Simulation summary

silver sesquioxide (space group Fdd2, orthorhombic), neutral O monovacancy ($\mathrm{V_{O}}$) (2-fold site), supercell of 30 atoms by r²SCAN → computed widest gap in the density of states around E$_{F}$ 0.452 eV, computed ε(lowest unoccupied) − ε(highest occupied) 0.452 eV
intermetallic Hf$_{2}$AuAl$_{3}$ (space group R$\bar{3}$m, rhombohedral), Zr incorporated on the Hf sublattice ($\mathrm{Zr_{Hf}}$), x_Zr = 25% by PBE → density of electronic states g(E) within roughly 0.4 eV on either side of the Fermi level 0.630 states/eV per atom
cubic Cs3AlF6 (space group Fm-3m), neutral Cs vacancy (6-fold site), 40-atom cell by r2SCAN+D4 → computed ε(lowest unoccupied) − ε(highest occupied) 0.000 eV
monoclinic VReSi₄ (space group C2/m, monoclinic) by r²SCAN → density of electronic states g(E) within roughly 0.2 eV on either side of the Fermi level 0.133 states/eV per atom
Sc$_{4}$SSe$_{3}$Te$_{2}$, 2D form by r²SCAN → electron affinity χ 5.06 eV
manganese monoantimonide(11$\bar{2}$0) surface (space group P6$_{3}$/mmc, hexagonal), 6.0-Å-thick slab by PBE → electron work function 4.15 eV
Ga$_{3}$Al$_{3}$P$_{2}$N$_{4}$ (space group Cm, monoclinic), C incorporated on the P sublattice ($\mathrm{C_{P}}$) (next to 3 Al and 1 Ga), 1 out of 6 by PBEsol (remark: doubtful: the moment doesn't fit the electron count, so bands are partly filled on this k-mesh) → M$_{tot}$ per cell 0.893 μ_B, highest spin moment of any atom 0.147 μ_B
cubic aluminium nitride(110) surface (space group F$\bar{4}$3m, cubic), 9.3-Å-thick slab by LDA → E$_{vac}$ − E$_{VBM}$ 5.95 eV; vs experimental value: AlN (P63mc): ionisation energy 9.5 eV (air-exposed epitaxial film, unchanged after sputter and anneal, synchrotron ARUPS)